{"formula": "GeC", "sg": "P-6m2", "case": "-1% biaxial strain in the (0001) plane", "xc": "CHGNet 0.3.0 (machine-learned potential)", "volume [Å3/atom]": 12}